First-principles data

Crystal	Symmetry	Case	Method	Remark	Result
delafossite AlAgO$_{2}$	R$\bar{3}$m, No. 166	C$_\text{O}$ center	r²SCAN with HSE06 band edges	-	donor level (1+/0) above E$_{v}$ 0.92 eV; donor level (1+/0) below E$_{c}$ 1.88 eV; acceptor level (0/1−) above E$_{v}$ 2.32 eV; acceptor level (0/1−) below E$_{c}$ 0.48 eV
WSr$_{3}$N$_{4}$	Pmn2$_{1}$, No. 31	Nb$_\text{W}$ center	HSE	-	transition level (2+/0) above E$_{v}$ 0.40 eV; transition level (2+/0) below E$_{c}$ 2.73 eV; acceptor level (0/1−) above E$_{v}$ 0.68 eV; acceptor level (0/1−) below E$_{c}$ 2.45 eV
GaInZnO$_{4}$	R3m, No. 160	Ir$_\text{Zn}$ center	HSE	further charges may be stable	triple donor level (3+/2+) above E$_{v}$ 1.18 eV; triple donor level (3+/2+) below E$_{c}$ 1.85 eV; double donor level (2+/1+) above E$_{v}$ 1.83 eV; double donor level (2+/1+) below E$_{c}$ 1.20 eV
AuNa$_{2}$Sb	Cmcm, No. 63	Au$_\text{i}$ center	r²SCAN+rVV10 with HSE06 band edges	-	donor level (1+/0) above E$_{v}$ 0.66 eV; donor level (1+/0) below E$_{c}$ 0.01 eV